DFT results

At the r2SCAN level, YAg2Zn2V3O12 (space group I41/acd) shows a shear modulus of 41 GPa and a Young's modulus of 110 GPa.
At the r2SCAN level, IrPt2TeSe5 (space group P2/m) shows a shear modulus of 28 GPa and a Young's modulus of 72 GPa.
At the r2SCAN+U level, manganese metagermanate ilmenite shows a shear modulus of 70 GPa and a Young's modulus of 186 GPa.
At the r2SCAN+rVV10 level, BiBa3N (space group R-3m) shows a shear modulus of 19 GPa and a Young's modulus of 46 GPa.
At the r2SCAN+U level, VCuTlO4 (space group Pna2_1) shows a shear modulus of 13 GPa and a Young's modulus of 33 GPa.
At the r2SCAN+U level, MoPO4 (space group Cmcm) shows a shear modulus of 59 GPa and a Young's modulus of 151 GPa.
According to r2SCAN, vanadium(IV) oxide (VO2) (space group I4/m) has a shear modulus of 50 GPa and a Young's modulus of 134 GPa.
At the r2SCAN level, La2Si2As2P3H (space group P2_1) shows a shear modulus of 41 GPa and a Young's modulus of 103 GPa.
At the r2SCAN level, BePt6Ir2Si3 (space group P-4m2) shows a shear modulus of 82 GPa and a Young's modulus of 220 GPa.
At the r2SCAN level, Sc4FeRu4Rh (space group P4/m) shows a shear modulus of 76 GPa and a Young's modulus of 196 GPa.
According to r2SCAN+rVV10, tritin tetraoxide (Sn3O4) (space group P2_1/c) has a shear modulus of 35 GPa and a Young's modulus of 81 GPa.
At the r2SCAN level, Na4C4As (space group R-3m) shows a shear modulus of 32 GPa and a Young's modulus of 77 GPa.
According to r2SCAN+rVV10, Bi2CdPt2Th (space group I-42d) has a shear modulus of 30 GPa and a Young's modulus of 83 GPa.
According to r2SCAN+rVV10, divanadium pentoxide (V2O5) (space group P4/n) has a shear modulus of 38 GPa and a Young's modulus of 86 GPa.
At the r2SCAN level, NbZr2 (space group P-3m1) shows a shear modulus of 23 GPa and a Young's modulus of 65 GPa.
According to r2SCAN, TaTiC2 (space group P4/mmm) has a shear modulus of 229 GPa and a Young's modulus of 550 GPa.